monoclinic Mg3GeO4 (space group Cm, monoclinic) / rev-vdW-DF2 / lowest optical phonon at the zone centre (negative if imaginary) -149.0 cm⁻¹